Computed values

1. tetragonal WO3 (P4/nmm), (101) facet, top layer a half layer of O, then O, from the bulk band edges: HSE06 ionization energy 9.50 eV
2. brannerite-type MgV2O6, Cl atom occupying an O lattice site, atomic position 4i: 0.35, 0, 0.89: r2SCAN with HSE06 band edges no. of unpaired e⁻ (charge +1) 0.00, no. of unpaired e⁻ (charge 0) 1
3. In6SbO12 (R-3), (21-34) facet, top layer InO3, then In4SbO6: r2SCAN surface energy per unit area 1.16 J/m^2
4. baddeleyite (ZrO2), H–C defect pair (H_i–C_O): HSE06 pairing energy for C_O^{+2} + H_i^{+1} ⇌ (C_O-H_i)^{+3} (positive = bound) 1.15 eV, pairing energy for C_O^{0} + H_i^{+1} ⇌ (C_O-H_i)^{+1} (positive = bound) 1.63 eV, pairing energy for C_O^{-2} + H_i^{+1} ⇌ (C_O-H_i)^{-1} (positive = bound) 1.61 eV, pairing energy for C_O^{-2} + H_i^{-1} ⇌ (C_O-H_i)^{-3} (positive = bound) -0.28 eV
5. Y3ScO6 (R-3), Y vacancy, in the growth that favours it most: r2SCAN with HSE06 band edges defect formation energy ΔH_D,q (q = +1, E_F = E_V) 5.03 eV, defect formation energy ΔH_D,q (q = 0, E_F = E_V) 6.11 eV, defect formation energy ΔH_D,q (q = -2, E_F = E_V) 9.06 eV, defect formation energy ΔH_D,q (q = -3, E_F = E_V) 11.13 eV
6. strontium indium phosphide Sr3In2P4 (Pnnm), In-on-P antisite defect, Wyckoff site 4g, x = 0.25, y = 0.83, z = 0: r2SCAN+rVV10 with HSE06 band edges no. of unpaired e⁻ (charge +1) 1, no. of unpaired e⁻ (charge -1) 1
7. calcium magnesium oxide Ca2MgO3 (P-3m1), O vacancy, Wyckoff 2d, x = 1/3, y = 2/3, z = 0.85: r2SCAN with HSE06 band edges (remark: further charges may be stable) emission FWHM at 300 K for electron capture in charge state +2 0.61 eV
8. gadolinium molybdenum oxide GdMoO4 (I41/amd), (110) facet, top layer 2 O, then GdMo: r2SCAN+U site-projected magnetic moment of the outermost Gd atoms 6.84 Bohr magnetons, site-projected magnetic moment of the outermost Mo atoms 0.41 Bohr magnetons